{"compound": "Fe4Ni3", "space_group": "P-1", "method": "DFT (r2SCAN)", "density [g/cm³]": 8.39, "energy above competing phases [meV/atom]": 29, "cohesive energy [eV/atom]": 4.72, "states at Fermi level [per eV per atom]": 0.69}